monoclinic In2HfS3 [P21/m, #11] by r2SCAN+rVV10 → enthalpy of formation -1.1 eV atom⁻¹
Ag2AuAl [C2/m] by r²SCAN → enthalpy of formation -0.1 eV atom⁻¹
Sr2Mg3In [R-3m] by r²SCAN → enthalpy of formation -0.3 eV atom⁻¹
tetragonal BaMg2GaSi [I4mm, #107] by r²SCAN → enthalpy of formation -0.4 eV atom⁻¹
trigonal KMgInBr6 [P-31c, #163] by r2SCAN+rVV10 → enthalpy of formation -1.5 eV atom⁻¹
monoclinic K2WO4 [C2/m, #12] by r²SCAN → enthalpy of formation -2.4 eV atom⁻¹ [lab value: formation enthalpy = -1510.3 kJ/mol]
hexagonal La4MnSi3O13 [P63, #173] by r2SCAN+U → enthalpy of formation -3.5 eV atom⁻¹
triclinic Na2CuAuBr6 [P1, #1] by r2SCAN+rVV10 → enthalpy of formation -0.9 eV atom⁻¹
BaSrSi2 [Pmc21] by r²SCAN → enthalpy of formation -0.5 eV atom⁻¹
tetragonal VAgGa [P4/nmm, #129] by r²SCAN → enthalpy of formation -0.1 eV atom⁻¹
rhombohedral InCrO3 [R-3, #148] by r2SCAN+U → enthalpy of formation -2.1 eV atom⁻¹
trigonal Zr10Sn7 [P-31m, #162] by r²SCAN → enthalpy of formation -0.6 eV atom⁻¹
hexagonal GdErH2I4 [P-6m2, #187] by r2SCAN+rVV10 → enthalpy of formation -1.4 eV atom⁻¹
triclinic CuSO4·H2O [P-1, #2] by r2SCAN+U → enthalpy of formation -1.3 eV atom⁻¹ [lab value: formation enthalpy = -1085.8 kJ/mol for CuSO4(H2O)]
TlSrAlF6 [Imma] by r²SCAN → enthalpy of formation -3.6 eV atom⁻¹
monoclinic RbSrTiCl6 [Cc, #9] by r2SCAN+U+rVV10 → enthalpy of formation -2.3 eV atom⁻¹
cubic IrSi64 [P-43m, #215] by r²SCAN → enthalpy of formation 0.0 eV atom⁻¹
Hf(H2PO4)(PO4)·2H2O [P21] by r2SCAN+rVV10 → enthalpy of formation -2.0 eV atom⁻¹
GdPtP [P-6m2] by r²SCAN → enthalpy of formation -1.5 eV atom⁻¹
tetragonal ScHf2Pd9 [P4/mmm, #123] by r²SCAN → enthalpy of formation -0.9 eV atom⁻¹
α-Gd2NCl3 by r²SCAN → enthalpy of formation -2.4 eV atom⁻¹
orthorhombic BaCrTe3 [Pbcm, #57] by r2SCAN+rVV10 → enthalpy of formation -1.0 eV atom⁻¹
Ba2SrMg [P4/mmm] by r²SCAN → enthalpy of formation 0.0 eV atom⁻¹
cubic Hf2Co21B6 [Fm-3m, #225] by r²SCAN → enthalpy of formation -0.2 eV atom⁻¹